When an O atom (bonded to 1 In and 2 Ga at 1.85 to 2.45 Å) in amorphous oxide of In and Ga in the atomic ratio 1:2 (melt-quench model no. 8, without defects) is calculated with r2SCAN with semicore states (remark: such values missed their lab check; a learned potential made the glass), the quadrupole coupling C_Q of ¹⁷O is 4.45 MHz.

We ran RPBE on r2SCAN+rVV10 geometries on a shorted capacitor of wurtzite Al0.67Sc0.33N (0001) on Pt(111) and under Ti(0001) (8 cation planes thick, ordered alloy with zigzag chains of the rarer cation, fcc Pt and hcp Ti strained to fit the film, single domain) (remark: not checked against measurements; an electrode reconstructed; an interface reacted) and found that its difference between the polarities in the two interfaces' mean electron barrier (polarized up minus down) is -0.50 eV and its energy difference between the polarities (polarized up minus down) is 2.66 J/m².

We ran transition-state theory on RPBE with PBEsol's prefactor on a single Fe adatom on Ru(10-10) (remark: the same calculation in r2SCAN+rVV10 missed its lab check on barriers; the slab's magnetism may be an artefact) and found that its rate per path of hopping in the second easiest direction (25 °C) is 0.00027 s⁻¹, its rate per path of hopping in the second easiest direction (100 °C) is 0.44 s⁻¹, its rate per path of hopping in the second easiest direction (250 °C) is 2100 s⁻¹ and its rate per path of hopping in the second easiest direction (400 °C) is 220000 s⁻¹.

When the band of the symmetric N-H stretch of NH2 bonded to Hf (one mode per cell) at the reacting site before the step N-Hf(NH2)(NEtMe)2* + NH3 → N-Hf(NH2)2(NEtMe)* + HNEtMe (earlier: Hf(NEtMe)4 binds at N-H and loses NEtMe as HNEtMe, then NH3 replaces the grafted group's NEtMe with NH2, releasing HNEtMe) on β-Si3N4(0001) with 6.0 NH2/nm² and 6.0 NH/nm² (1.5 nm² per periodic cell) is calculated with PBEsol (remark: such values missed their lab check in r2SCAN+rVV10), the harmonic wavenumber is 3398 cm-1.

We ran HSE06 on the Ga–N complex (Ga_Al–N_O) in α-aluminum(III) oxide (charge-state-specific ground-state geometry) (remark: the spin is unsure; not checked against measurements) and found that its lowest principal value of the elastic dipole (positive if it expands the crystal) (charge +1, Fermi level at the valence band top) is 4.0 eV, its middle principal value of the elastic dipole (positive if it expands the crystal) (charge +1, Fermi level at the valence band top) is 12.0 eV and its highest principal value of the elastic dipole (positive if it expands the crystal) (charge +1, Fermi level at the valence band top) is 14.8 eV.

We ran HSE06 on the F–Zn complex (F_N–Zn_Ga) in wurtzite gallium mononitride (charge 0, spin 1/2, about C1 symmetry, nucleus: F with 2 Ga at 1.98 to 1.99 Å and 1 Zn at 2.20 Å, part of the defect, 2.64 Å from the atom with the most spin) (remark: this charge is never the stable one; in a test radical the isotropic part was over 25% off the all-electron value) and found that its principal ¹⁹F hyperfine value (smallest in size) is 1248 MHz, its principal ¹⁹F hyperfine value (middle in size) is 1253 MHz, its principal ¹⁹F hyperfine value (largest in size) is 1519 MHz and its core-polarization part of the isotropic ¹⁹F hyperfine coupling is -30.7 MHz.

When vacancy-mediated Ag diffusion in aluminium in Fm-3m (occupying the Al lattice site, associated with a missing Al atom) is calculated with RPBE on r2SCAN geometries (remark: the same calculation in r2SCAN missed its lab check on differences between solutes), the activation energy of diffusion with equilibrium vacancies is 1.10 eV and the activation energy of diffusion at a fixed vacancy concentration is 0.56 eV.

We ran RPBE on rescaled rev-vdW-DF2 geometries on In_Si in NiSi(010) (Ni/Si-terminated, site depth 5.0 Å) (indexed with b < a < c) (remark: the same calculation in rev-vdW-DF2 missed its lab check on pure metals) and found that its substitution energy (In taken from gaseous InH3 minus 3/2 H2, Si returned to solid Si) is -0.24 eV.

When SiHN(CH3)2(a) → SiN(CH3)2(a) + H(a) on Ti5Si3(0001)-Si/Ti is calculated with harmonic transition-state theory on r2SCAN+rVV10//rev-vdW-DF2 (remark: the same calculation in rev-vdW-DF2 missed its lab check on barriers; run without spin, with rev-vdW-DF2's change with spin added; the program warned about an electronic state; the barrier may be too low, as DFT didn't follow the whole path), the log10 of the forward rate constant in s⁻¹ (200 °C) is 5.7, the log10 of the forward rate constant in s⁻¹ (300 °C) is 7.1, the log10 of the forward rate constant in s⁻¹ (400 °C) is 8.0 and the log10 of the backward rate constant in s⁻¹ (300 °C, per site at unit coverages) is 1.0.

We ran LAK with a full core hole on r2SCAN geometries on an O atom (of a hydroxyl; neighbours Zn at 2.04 Å (which has 5 O), In at 2.22 Å (6 O); H at 0.972 Å; 0.97 Å from the defect) at interstitial H (charge +1; as a hydroxyl; nearest metals Zn at 2.5 Å, Ga at 2.6 Å, In at 2.6 Å, Zn at 2.9 Å and In at 3.1 Å) in amorphous phase of InGaZnO4 (270 K/ps quench) (broadening width 1 eV, energies corrected to reproduce the experimental peak in ZnO) (remark: such values missed their lab check; a learned potential made the glass) and found that its onset of the O K-edge absorption (where the cross-section reaches 0.25 Mb) is 533.01 eV, its centroid of the O K-edge absorption (over 528 to 548 eV) is 538.99 eV, its peak energy of the O K-edge absorption (1st of 2 peaks) is 535.6 eV and its peak energy of the O K-edge absorption (2nd of 2 peaks) is 537.8 eV.

When MoO2Cl2 on Cl-precovered Mo(321) (7.2 Cl/nm²) (slab cell with a surface area of 1.11 nm²) is calculated with RPBE//rev-vdW-DF2 (remark: a rough estimate, and no saddle), the energy to press the molecule through the layer, relative to the gas is 0.87 eV.

We ran harmonic transition-state theory on RPBE//rev-vdW-DF2 on Al(CH3)2Cl* dissociation into Al(CH3)2* and Cl* on Al-terminated Al3Ta(110) with 17.9 preadsorbed Ta atoms per nm² (slab cell with a surface area of 1.4 nm²) (remark: no saddle was found on the path; may be too fast, as any rise to the separated fragments isn't counted) and found that its log10 of the reaction probability per collision from the gas (300 °C) is 0.0.